| crystal | system | method | remark | surface stress f<sub>xx</sub> (x along the 5.23 Å cell edge, tensile > 0) [N/m] | diagonal component of the surface stress tensor perpendicular to the 5.23 Å lattice vector (tension taken as positive) [N/m] | magnitude of the surface shear stress along the 5.23 Å cell edge [N/m] |
|---|---|---|---|---|---|---|
| a free-standing (101) film of 8 cation layers cut from monoclinic (P21/c) ZrO2 | with 2 H2O taken up on each face per 42 Å² cell | r2SCAN+rVV10 | not checked against measurements | 1.02 | -0.53 | 0.01 |